Simulation summary

crystal, case, theory, remark, result
SiH₂I₂* → SiHI₂* + H* on Co/Si-terminated CoSi(100) with 3.4 preadsorbed CH₂CHCH₂ per nm², slab cell with a surface area of 1.17 nm², harmonic transition-state theory on RPBE//rev-vdW-DF2, "the layer rearranges into a higher form than its reference, and a lower one may exist", "log10 of the backward rate constant in s⁻¹ (300 °C, per site at unit coverages) 10.1; log10 of the reaction probability per collision from the gas (300 °C, if the layer doesn't block it) -10.7"
reaction RhCp(CO)2* → RhCp(CO)* + CO* on Rh(211), -, harmonic transition-state theory on optB88-vdW//rev-vdW-DF2, "the same calculation in rev-vdW-DF2 missed its lab check on barriers; an adsorbate's ring lies on the surface, and has nearly left its metal; the path may not begin at the reactant's pose; it probably has a faster way to split", "log10 of the backward rate constant in s⁻¹ (300 °C, per site at unit coverages) 8.9"
surface reaction between RuCl₂(CO)₃* and BH₂* giving RuCl(CO)₃* and BH₂Cl* on ruthenium (0001), -, harmonic transition-state theory on RPBE//rev-vdW-DF2, "a ligand is bound by another atom than usual; only an estimate, as no saddle converged", "log10 of the backward rate constant in s⁻¹ (300 °C, per site at unit coverages) 5.7"
BI* → B* + I* on Mo(111), -, harmonic transition-state theory on RPBE//rev-vdW-DF2, "no saddle, as the path falls straight to the products; a reactant or product has no intact minimum", "log10 of the backward rate constant in s⁻¹ (300 °C, per site at unit coverages) -34.6"